Simulation summary

According to r2SCAN meta-GGA, Ag substituting for Nb in amorphous Ni60Nb40 (site-averaged) (remark: a learned potential made the glass) has an atoms-in-molecules (AIM) charge on Ag of -0.42 e, a Bader atomic volume of Ag of 17.1 Å3, an atomic magnetic moment of Ag of 0 Bohr magnetons and a shortest Ag–X distance (X = any atom) of 2.64 Å. At the r2SCAN meta-GGA level, an interstitial Ag in organosilicate glass (SiCOH) with CH2 making up a quarter of the inter-silicon bridges (charge state 0, averaged over cells) (remark: the glass is a bond-switching model) shows a Bader charge of Ag in the initial-state minimum before the hop of 0.07 e, a M_tot (initial state of migration) of 1 Bohr magnetons, a minimum Ag–neighbour separation at the beginning of the migration path of 2.77 Å and a strain energy of the amorphous host at the initial state of the hop of 0.01 eV. At the r2SCAN meta-GGA level, vacancy-mediated migration of Ag in AlSc (Pm-3m) (replacing aluminum, with an aluminum-site vacancy as its partner) shows a net atomic charge of Ag from Bader analysis, lowest-energy state of -1.40 e, a local magnetic moment on Ag in the most stable configuration of 0 Bohr magnetons, a relaxation volume Ω_rel of the lowest-energy state of 0.8 Å3, a nearest silver-scandium separation in the lowest-energy state of 2.90 Å and a nearest silver-aluminum separation in the lowest-energy state of 3.32 Å. At the r2SCAN meta-GGA level, interstitially incorporated Ag in amorphous Pd80Si20 (geometry-optimized from the largest cavities, site average) (remark: a learned potential made the glass) shows an Ag Bader charge in the transition state for the lowest-barrier migration hop of 0.10 e, an atoms-in-molecules (AIM) volume of Ag at the saddle of the easiest diffusion jump of 15.7 Å3, a magnetic moment of Ag at the easiest hop's saddle of 0 Bohr magnetons and a shortest interatomic distance to Ag at the saddle point of the minimum-barrier jump of 2.59 Å. At the r2SCAN meta-GGA level, an extra Ag atom in amorphous Zr41Si11N48 (relaxed from the largest voids, mean over sites) (remark: a learned potential made the glass) shows a Bader charge of Ag at rest of -0.30 e, an atomic volume of Ag at its relaxed site from Bader analysis of 20.4 Å3, a magnetic moment on Ag at its relaxed site of 0 Bohr magnetons and a shortest interatomic distance from Ag after relaxation of 2.40 Å.